First-principles data

low-density amorphous InGaZnO4 (5.24 g/cm³), O atom (bonded to 2 Ga and 1 Zn at 1.83 to 2.04 Å), pristine, quenched model 6 by r2SCAN (remark: such values missed their lab check; a learned potential made the glass) -> ¹⁷O quadrupole coupling C_Q (eQV_zz/h) 5.17 MHz, electric field gradient asymmetry parameter 0.69